Simulation summary

1. polar orthorhombic (Pca21) ZrO2 with La on 12.5% of the cation sites and compensating vacancies on 3.12% of the O sites, with the dopants filling adjacent cation planes in turn, normal to the polar phase's b axis, stress-free, Zr28La4O62 cell, uniform polarization reversal with the polar and spacer layers swapping roles: PBEsol (remark: not checked against measurements) barrier height for polarization switching 36.3 meV per formula unit, ΔE between final and initial polarization states, E_final − E_initial, with dopants kept on their original sites 29.1 meV per formula unit, ferroelectric polarization Ps along c, half of the total reversal 2P_s 38.3 μC/cm²
2. polar Pca2₁ phase of ZrO2 with 3.12 cat.% Mg and compensating vacancies on 1.56% of O sites, (111) film at +2% biaxial strain, one quasi-random Zr31MgO63 cell, uniform polarization reversal with oxygen crossing the cation planes, through Pbcm: HSE06 on r2SCAN+rVV10 geometries (remark: not checked against measurements) barrier height for polarization switching 166.8 meV per formula unit
3. polar orthorhombic (Pca21) HfO2 with La on 6.25% of the cation sites and compensating vacancies on 1.56% of the O sites, stress-free, one quasi-random Hf30La2O63 cell, uniform polarization reversal through the tetragonal structure: PBEsol (remark: not checked against measurements; the tetragonal structure is distorted) barrier height for polarization switching 63.0 meV per formula unit, ΔE between final and initial polarization states, E_final − E_initial, with dopants kept on their original sites 41.4 meV per formula unit, ferroelectric polarization Ps along c, half of the total reversal 2P_s 48.0 μC/cm²
4. polar Pca2₁ phase of Hf0.5Zr0.5O2 with 6.25 cat.% Y and compensating vacancies on 1.56% of O sites, (001) film at 0% biaxial strain, one quasi-random Hf15Zr15Y2O63 cell, uniform polarization reversal with oxygen crossing the cation planes, through Pbcm: r2SCAN+rVV10 (remark: not checked against measurements) barrier height for polarization switching 149.7 meV per formula unit, ΔE between final and initial polarization states, E_final − E_initial, with dopants kept on their original sites 3.5 meV per formula unit, ferroelectric polarization Ps along c, half of the total reversal 2P_s 66.7 μC/cm²